First-principles data

tetragonal MgGeS<sub>2</sub> in P4/mmm, no. 123 by r²SCAN → bulk modulus 74 GPa
YCrNi6 in P4/mmm by LDA → bulk modulus 191 GPa